MgScIr2Ga2, (11-20) film, about 9 Å thick, with Al for the outermost Ga by HSE06 → theoretical band gap 0.00 eV
AgAuLa6 (C2/m), Ag-site Pt (PtAg), 1 in 4 by r2SCAN → density of states within about 0.4 eV of the Fermi level 1.146 states/eV per atom
SnTi2 (P6_3/mmc), Sn-site Si (SiSn), 1 in 12 by PET-OMat-S (machine-learned potential) → substitution energy -0.69 eV
Ga2Ag2Se3Te (C2), Ga-site Ge (GeGa), 1 in 8 by PBEsol → substitution energy 1.36 eV
Nb5CrCN5 (Pm) by r2SCAN (remark: not the ground state) → lattice constant a 4.377 Å, lattice constant b 4.377 Å, lattice constant c 7.008 Å
ScLiK2Cl6 (I4/m), K-site Cs (CsK), 1 in 10 by HSE06 → substitution energy -0.10 eV
CoRh4 (10-11) surface (R-3m), 9.2 Å film by PBEsol → net magnetic moment 0.43 μB/atom
B20 NiSi (P2_13), Ni-site In (InNi), 1 in 16 by r2SCAN → density of states within about 0.4 eV of the Fermi level 0.326 states/eV per atom
Ga2Te5 (I4/m), Al substituting for Ga, 1 in 16 by PBEsol → substitution energy -0.26 eV
Si4Sn3Ge (P-43m) by revTPSS → density of states within about 0.4 eV of the Fermi level 0.034 states/eV per atom
SrAcO2I (I4mm), Te substituting for I, 1 in 5 by HSE06 (remark: doubtful: it includes the strain energy of another functional's geometry) → substitution energy 2.30 eV
HgCd4S4Te (100) surface (Imm2), 6.4 Å film by vdW-DF-cx → ionization energy 5.07 eV
Cu8Ni2RhRu (I4/mmm) by LDA → density of states within about 0.4 eV of the Fermi level 0.906 states/eV per atom, largest spin moment on one atom 0.000 μB
Co5Fe2Si (Pbam) by PET-OMat-S (machine-learned potential) → volume 11.0 Å³/atom
MgCaS2, (001) surface slab, about 8 Å thick (on the ordered crystal's own axes), with Cd for the outermost Mg by HISS → electron affinity 2.19 eV
stannite SnCdCu2S4, Sn-site Te (TeSn), 1 in 4 by PBEsol → theoretical widest gap near the Fermi level 0.237 eV, theoretical gap between filled and empty levels 0.237 eV; vs observed: undoped SnCdCu2S4 (stannite, I-42m): band gap 1.29 eV (direct)
Mo8Ti (I4/mmm) by vdW-DF3-opt1 → theoretical band gap 0.00 eV
Ni5Ru4V4 (100) surface (I4/m), 4.6 Å film by PET-OMat-S (machine-learned potential) → surface energy 2.77 J/m2
GeSi7 (R-3m), under +0.8% of biaxial strain in the (0001) plane ({111} on the underlying cubic axes) by WC → density of states within about 0.4 eV of the Fermi level 0.482 states/eV per atom
NiRh4Si2 (R-3m), Si-site As (AsSi), 1 in 8 by HSE06 → density of states within about 0.4 eV of the Fermi level 0.496 states/eV per atom
PtAg3 (Pm-3m) by r2SCAN → reflectance at 589 nm 62.02 %, refractive index at 589 nm 1.778, extinction coefficient at 589 nm 3.318, refractive index at 193 nm 1.176, extinction coefficient at 193 nm 1.331
AuLaBaTe3 (Cmcm) by HSE06 → theoretical widest gap near the Fermi level 1.412 eV, theoretical gap between filled and empty levels 1.412 eV
Ga2CuTe4 (I-42m) by PET-OMAD-S (machine-learned potential) → shear modulus (Hill average) 15.19 GPa, Young's modulus (Hill average) 39.88 GPa, elastic constant C11 52.61 GPa, elastic constant C12 30.56 GPa, elastic constant C13 28.17 GPa, elastic constant C33 42.55 GPa
Ta2HfTe6 (C2/m) by rVV10 → theoretical band gap 0.00 eV